First-principles data

Ti4NiInN2 (space group P-6m2) was studied in r²SCAN, where its resistivity × MFP, worst axis equals 62.9 ×10⁻¹⁶ Ω m² and its spin polarization of the current equals 2 %.